{"formula": "4H-carborundum", "case": "-2.4% isotropic strain within the (0001) plane", "xc": "r2SCAN meta-GGA", "E(ε) − E(0) [meV atom⁻¹]": 24.76, "direction-averaged in-plane stress σ_ip (positive for tension) [GPa]": -16.67}